Computed values

trigonal ordered MoVS0.5Te3.5 (No. 156) / MACE-MPA-0 (machine-learned potential) (remark: doubtful: it includes the strain energy of another functional's geometry) / energy of formation: -0.36 eV/atom
orthorhombic CuAuAgIn (No. 25) / DFT-LDA (remark: doubtful: it includes the strain energy of another functional's geometry) / energy of formation: -0.06 eV/atom
Co2PtNi2Al3 (Pmm2) / DFT (PBEsol) / energy of formation: -0.51 eV/atom
Rb2NbCl6 (Fm-3m) / BEEF-vdW / energy of formation: -1.79 eV/atom; vs measured: formation enthalpy -1619 kJ/mol
tetragonal YMnTiSn2 (No. 119) / MACE-MPA-0 (machine-learned potential) / energy of formation: -0.34 eV/atom
Cd3AlGa2Bi3Te3 (Cm), Cm order with 56% unlike pairs / PET-MAD-S 1.6 (machine-learned potential) / energy of formation: -0.29 eV/atom
Nb5WC3N3 (P3m1) / r2SCAN meta-GGA / energy of formation: -0.78 eV/atom
tetragonal V3Mo5 (No. 123) / PET-OMat-S (machine-learned potential) / energy of formation: -0.12 eV/atom